KH₃O₂ (space group P2₁/c), point defect Cs_K, 1 in 8 | optB88-vdW | calculated widest gap in the density of states around EF: 4.428 eV | calculated energy separation between the highest filled and lowest empty states: 4.428 eV
(100)-oriented Cs₂AgAuCl₂Br₄ surface (space group I4/mmm), 15.1 Å film | r²SCAN+D3(BJ)+SOC (remark: doubtful: it includes the strain energy of another functional's geometry) | surface energy: 0.22 J m⁻²
Nb-Mn-Pd compound Nb₂MnPd (space group P4/mmm), (110) surface plane, 8.1 Å film | PET-OMat-S (machine-learned potential) | surface energy: 1.90 J m⁻²
cadmium zinc telluride (Cd₄ZnTe₅) (space group Cm), (010) surface plane, 6.8 Å film | N12 (remark: doubtful: it includes the strain energy of another functional's geometry) | surface energy: 0.19 J m⁻²
La2Fe2GeSi (space group P4mm), Sn substituting for Si, 1 in 4 | r²SCAN+SOC | substitution energy E_sub: 0.99 eV
Nb2MoCo (space group P4/mmm), (110) surface, 4.5 Å film | r2SCAN (remark: doubtful: it includes the strain energy of another functional's geometry) | surface energy: 2.46 J m⁻²
lanthanum cobalt carbide (LaCoC) (space group P2₁/c), (010) surface plane, 6.2 Å film | PBEsol | valence band maximum below the vacuum level: 2.49 eV
vanadium palladium nickel germanide (VPd₂NiGe₂) (space group P4̄m2), point defect v_V⁰, 24-atom cell | HSE06 | density of states within about 0.4 eV of the Fermi energy: 0.281 states/eV per atom | spin polarization P close to the Fermi level: -30.86 % | total magnetization of the cell: 11.23 μB | highest spin moment of any atom: 2.365 μB
titanium germanide (Ti₅Ge) (space group Cmmm), (010) surface plane, 19.1 Å film | PBEsol | calculated energy band gap: 0.00 eV
In2Ga2SSe3 (space group Pm), sheet, 1 layer | r2SCAN (remark: doubtful) | valence band maximum below the vacuum level: 6.27 eV
(001)-oriented Hg₃ZrSe₂Br₆ surface (space group P2₁/c), 13.5 Å film | PBEsol | valence band maximum below the vacuum level: 5.88 eV
wolframite NiWO₄, point defect Ru_Ni, 1 in 4 | r²SCAN+rVV10 (remark: not the ground state) | total magnetization of the cell: 6 μB | highest spin moment of any atom: 1.659 μB